DFT results

Si(100)-(2×1), with one H on each dimer atom, etch step (*Si)2(*SiH)SiBr + H2O(g) → (*Si)2SiBr(OH) + *SiH2 (H2O breaking the Si-Si dimer bond), 1.18 nm² cell; HSE06-D3(BJ)//r2SCAN+rVV10 with a ωB97M-V cluster correction (remark: not checked against measurements); energy of adsorption before reaction (negative = favourable): -0.25 eV; E(product) − E(separated reactants): -0.90 eV
β-Si3N4(0001) with 6.0 OH and 6.0 NH per nm², reaction O-H* + HfCl4 → O-HfCl3* + HCl (first ligand exchange), 1.50 nm² cell; HSE06-D3(BJ)//r2SCAN+rVV10 (remark: not checked against measurements); ΔE_ads before reaction (negative if bound): -1.15 eV; net reaction energy including product desorption, from separated reactants to separated products: 0.17 eV; reaction energy from separated reactants to separated products, best site found: -0.26 eV; ΔE_rxn from the separated reactants to the adsorbed products, prior to desorption: -0.22 eV; desorption energy of the gaseous product: 0.40 eV
(001)-oriented tetragonal SrTiO3 with a clean SrO-terminated surface, etch step *Sr + *OH + HF(g) → *Sr-F + H2O(g) (HF turning OH into H2O, with its F going to Sr; once the site has reacted with 1 HF), 1.21 nm² surface cell; r2SCAN+rVV10 (remark: not checked against measurements); adsorption energy of the reactant in the initial state, negative when bound: -1.20 eV; reaction energy ΔE = E(separated products) − E(separated reactants): -0.42 eV; ΔE_rxn (separated reactants → adsorbed products, before desorption): -1.48 eV; product desorption energy: 1.06 eV
hydroxylated α-cristobalite SiO2(101) surface with a single-silanol density of 4.9 OH/nm², etch step (*O)3Si(OH) + HI(g) → (*O)3SiI + H2O(g) (HI replacing OH), 1.63 nm² surface cell; ωB97M-V//r2SCAN+rVV10 (remark: not checked against measurements); adsorption energy of the reactant in the initial state, negative when bound: -0.20 eV; reaction energy ΔE = E(separated products) − E(separated reactants): 0.46 eV; overall reaction energy at the most favorable site found, separated reactants to separated products: 0.39 eV; ΔE_rxn (separated reactants → adsorbed products, before desorption): -0.08 eV; product desorption energy: 0.54 eV
Ge(111), with one F on each top Ge atom, etch step (*Ge)3GeF + HF(g) → (*Ge)2GeF2 + *GeH (HF breaking the Ge-Ge back bond), 1.25 nm² cell; rev-vdW-DF2//r2SCAN+rVV10 (remark: not checked against measurements; a structure isn't fully relaxed); energy of adsorption before reaction (negative = favourable): -0.28 eV; E(product) − E(separated reactants): 0.59 eV
H/Si(110) surface, H-covered everywhere but the reaction site, reaction SiHCl3(g) → SiHCl2* + Cl* (dissociative adsorption; SiHCl2 goes to the Ge atom and Cl to the Si atom) at two bonded surface atoms (bare Si and bare Ge), 1.25 nm² surface cell; RPBE//r2SCAN+rVV10 (remark: not checked against measurements); ΔE_ads before reaction (negative if bound): 0.25 eV; energy of the product relative to the separated reactants: -0.94 eV
fluorinated (-111)-oriented slab of monoclinic HfO2 with 18.3 × 10¹⁴ fluorine atoms per cm², ligand transfer F* + BCl3 → Cl* + BFCl2, which hands Cl to a top Hf atom (originally bonded to 5 F and 3 O; already with 1 Cl in place of as many F), 1.31 nm² surface cell; r2SCAN+rVV10 (remark: not checked against measurements; the starting surface has a lower form; the surface is metastable, as it has a lower form); adsorption energy of the reactant in the initial state, negative when bound: -0.43 eV